Calculated properties

MS0 predicts that the (001) surface of Ca2AgN in Cmcm (14.6 Å film) (remark: doubtful) has a work function of 2.8 eV. r²SCAN predicts that a (11-20)-cut slab of ordered Ba0.5Sr0.5F (about 9 Å thick, orientation given in the ordered crystal's axes, with radium in place of the outermost barium) has a work function of 2.2 eV. HSE predicts that Ti6NO(10-11) in P-31c, no. 163 (8.0 Å thin film) has a work function of 3.2 eV. r²SCAN gives the (100) surface of Ta4MoC4 in I4/m (3.5 Å film) a work function of 4.0 eV. r2SCAN+SOC predicts that Ag2CuInSe4(100) in I-42m, no. 121 (7.1 Å thin film) has a work function of 5.6 eV. GGA-PBEsol gives a (100)-cut slab of Zr2ZnIn (~11 Å thick ({110} of the parent tetragonal lattice), outermost In replaced by Sn) a work function of 3.9 eV. GGA-PBEsol gives the (100) surface of Ag4Al3 in C2/m (11.0 Å film) a work function of 4.6 eV. LDA gives a sheet of TaMoSe4 in Pm (3 layers) (remark: doubtful) a work function of 5.9 eV. r2SCAN+rVV10 gives FePdSb4(010) in P2_1/c, no. 14 (12.7 Å thin film) a work function of 4.4 eV. r²SCAN gives CrTiSiN(11-20) in R3m, no. 160 (4.3 Å thin film) a work function of 3.5 eV. GGA-PBEsol gives Y3Au4Ga2(010) in C2/m, no. 12 (9.0 Å thin film) a work function of 4.1 eV. LDA gives Ti2Mo2CN(010) in Imm2, no. 44 (6.3 Å thin film) a work function of 4.2 eV. SCAN+rVV10 predicts that PdSnSe2(11-20) in R-3m, no. 166 (3.9 Å thin film) has a work function of 4.7 eV. HSE gives Mg2RuGa(10-10) in P6_3/mmc, no. 194 (14.9 Å thin film) a work function of 3.6 eV. SOGGA gives BaCaZn(110) in P4/mmm, no. 123 (10.9 Å thin film) a work function of 2.6 eV. TM gives Ti2Ge(001) in I4/mmm, no. 139 (14.3 Å thin film) a work function of 3.7 eV.